Y$_{2}$HfGeN$_{2}$ (space group P6$_{3}$/mmc, #194)
functional: r2SCAN meta-GGA
magnetic moment: 0.00 μB per atom

Ir$_{36}$Zn$_{36}$B (space group P3m1, #156)
functional: r2SCAN meta-GGA
magnetic moment: 0.00 μB per atom

K8Ba8Nb7ReS32 (space group Pm)
functional: r2SCAN meta-GGA
remark: the magnetic order is undecided
magnetic moment: 0.04 μB per atom

Sn$_{5}$(PO$_{4}$)$_{6}$ (space group R3, #146)
functional: r2SCAN meta-GGA
magnetic moment: 0.00 μB per atom

AcSnGe (space group Cmmm, #65)
functional: r2SCAN meta-GGA
magnetic moment: 0.00 μB per atom

BaMgIr (space group P4/nmm, #129)
functional: r²SCAN+rVV10
magnetic moment: 0.00 μB per atom

ReTcC (space group P6$_{3}$mc, #186)
functional: r2SCAN meta-GGA
magnetic moment: 0.00 μB per atom

Ca$_{4}$IrPd (space group C2/c, #15)
functional: r2SCAN meta-GGA
magnetic moment: 0.00 μB per atom

ScSeCl (space group Pmmn, #59)
functional: r²SCAN+D4
magnetic moment: 0.00 μB per atom

SrCa$_{14}$Eu(O$_{2}$)$_{16}$ (space group Cm, #8)
functional: r2SCAN meta-GGA
remark: the magnetic order is undecided
magnetic moment: 0.15 μB per atom

CrSCl (space group Pmmn, #59)
functional: r²SCAN+rVV10
remark: the magnetic order is undecided
magnetic moment: 1.00 μB per atom

FrTi$_{3}$O$_{6}$ (space group P2$_{1}$/m, #11)
functional: r2SCAN meta-GGA
remark: the magnetic order is undecided
magnetic moment: 0.05 μB per atom